{"formula": "Ag6InGa8", "sg": "R-3", "xc": "r2SCAN meta-GGA", "mean Bader basin volume (Ag) [Å³]": 19.0, "mean Bader basin volume (In) [Å³]": 21.7, "mean Bader basin volume (Ga) [Å³]": 17.4}
{"formula": "Li10B14O25Br2", "sg": "F23", "xc": "r2SCAN meta-GGA", "mean Bader basin volume (Li) [Å³]": 3.2, "mean Bader basin volume (B) [Å³]": 1.3, "mean Bader basin volume (O) [Å³]": 13.2, "mean Bader basin volume (Br) [Å³]": 34.6}
{"formula": "Cu2InCrO4", "sg": "P-3m1", "xc": "r²SCAN+U", "mean Bader basin volume (Cu) [Å³]": 15.7, "mean Bader basin volume (In) [Å³]": 10.9, "mean Bader basin volume (Cr) [Å³]": 8.4, "mean Bader basin volume (O) [Å³]": 11.9}
{"formula": "Ag8Zn4In", "sg": "C2/m", "xc": "r2SCAN meta-GGA", "mean Bader basin volume (Ag) [Å³]": 17.8, "mean Bader basin volume (Zn) [Å³]": 13.9, "mean Bader basin volume (In) [Å³]": 18.8}